{"compound": "RbCuFe(PO4)2", "space_group": "P21/c, No. 14", "method": "r²SCAN+U", "electron occupation of the 4p subshell per rubidium atom": 6.0, "occupied Rb 4p band center relative to the valence band maximum [eV]": -8.48, "electron occupation of the 3d subshell per copper atom": 9.2, "occupied Cu 3d band center relative to the valence band maximum [eV]": -3.09, "electron occupation of the 3d subshell per iron atom": 5.6, "occupied Fe 3d band center relative to the valence band maximum [eV]": -5.78}
{"compound": "K2Ca(TeO3)2", "space_group": "R-3m, No. 166", "method": "r²SCAN", "electron occupation of the 2p subshell per oxygen atom": 5.1, "occupied O 2p band center relative to the valence band maximum [eV]": -1.90}
{"compound": "C10H18N2O7Zn", "space_group": "P-1", "method": "r²SCAN+rVV10", "electron occupation of the 2p subshell per carbon atom": 2.7, "occupied C 2p band center relative to the valence band maximum [eV]": -4.45, "electron occupation of the 2p subshell per oxygen atom": 4.9, "occupied O 2p band center relative to the valence band maximum [eV]": -3.07}
{"compound": "BaCaO2", "space_group": "Pnma, No. 62", "method": "r²SCAN", "electron occupation of the 5p subshell per barium atom": 5.9, "occupied Ba 5p band center relative to the valence band maximum [eV]": -11.00, "electron occupation of the 2p subshell per oxygen atom": 5.4, "occupied O 2p band center relative to the valence band maximum [eV]": -1.11}
{"compound": "tetragonal Rb2TeBr6", "space_group": "I4/m, No. 87", "method": "r²SCAN+rVV10", "electron occupation of the 4p subshell per rubidium atom": 6.0, "occupied Rb 4p band center relative to the valence band maximum [eV]": -9.77, "electron occupation of the 5s subshell per tellurium atom": 2.0, "occupied Te 5s band center relative to the valence band maximum [eV]": -10.87, "electron occupation of the 5p subshell per tellurium atom": 2.9, "electron occupation of the 4p subshell per bromine atom": 5.4}
{"compound": "LaZn2Sn2", "space_group": "Cmcm", "method": "r²SCAN", "electron occupation of the 5d subshell per lanthanum atom": 2.5, "occupied La 5d band centre relative to EF [eV]": -2.14, "electron occupation of the 4f subshell per lanthanum atom": 0.2, "occupied La 4f band centre relative to EF [eV]": -1.40, "electron occupation of the 3d subshell per zinc atom": 10, "occupied Zn 3d band centre relative to EF [eV]": -7.82}
{"compound": "Ti3TaCo2", "space_group": "P4/mmm, No. 123", "method": "r²SCAN", "electron occupation of the 3d subshell per titanium atom": 2.9, "occupied Ti 3d band centre relative to EF [eV]": -2.03, "electron occupation of the 5d subshell per tantalum atom": 4.2, "occupied Ta 5d band centre relative to EF [eV]": -1.88, "electron occupation of the 3d subshell per cobalt atom": 7.8, "occupied Co 3d band centre relative to EF [eV]": -2.59}
{"compound": "La2IrAu", "space_group": "P21/m, No. 11", "method": "r²SCAN", "electron occupation of the 5d subshell per lanthanum atom": 2.2, "occupied La 5d band centre relative to EF [eV]": -2.47, "electron occupation of the 4f subshell per lanthanum atom": 0.2, "occupied La 4f band centre relative to EF [eV]": -2.13, "electron occupation of the 5d subshell per iridium atom": 8.1, "occupied Ir 5d band centre relative to EF [eV]": -2.33}
{"compound": "NiIn(BO3)2", "space_group": "P-1, No. 2", "method": "r²SCAN+U", "electron occupation of the 2p subshell per boron atom": 1.0, "occupied B 2p band center relative to the valence band maximum [eV]": -4.85, "electron occupation of the 2p subshell per oxygen atom": 4.9, "occupied O 2p band center relative to the valence band maximum [eV]": -3.29}
{"compound": "Cs6Au2ClF3", "space_group": "C2/m, No. 12", "method": "r²SCAN+rVV10", "electron occupation of the 2p subshell per fluorine atom": 5.8, "occupied F 2p band center relative to the valence band maximum [eV]": -4.08}
{"compound": "Sc3AuGa5", "space_group": "P-62m", "method": "r²SCAN", "electron occupation of the 3d subshell per scandium atom": 1.9, "occupied Sc 3d band centre relative to EF [eV]": -2.23, "electron occupation of the 5d subshell per gold atom": 9.4, "occupied Au 5d band centre relative to EF [eV]": -6.24, "electron occupation of the 4s subshell per gallium atom": 1.0, "occupied Ga 4s band centre relative to EF [eV]": -7.54}
{"compound": "SrNiRhSn2", "space_group": "P4/nmm, No. 129", "method": "r²SCAN", "electron occupation of the 3d subshell per nickel atom": 9.0, "occupied Ni 3d band centre relative to EF [eV]": -1.66, "electron occupation of the 4d subshell per rhodium atom": 8.5, "occupied Rh 4d band centre relative to EF [eV]": -2.36, "electron occupation of the 5s subshell per tin atom": 1.5, "occupied Sn 5s band centre relative to EF [eV]": -7.62}